First-principles data

r²SCAN+rVV10 gives rhombohedral Ba$_6$N$_2$Te$_3$ (R$\bar{3}$c, no. 167) a Pugh's ratio B/G of 1.76, a longitudinal wave speed c$_L$ of 3.39 km s⁻¹, a transverse wave speed c$_T$ of 1.93 km s⁻¹, an average elastic wave velocity v$_m$ of 2.14 km s⁻¹, a Θ$_D$ of 197 K and a theoretical minimum κ$_L$ of 0.39 W m⁻¹ K⁻¹.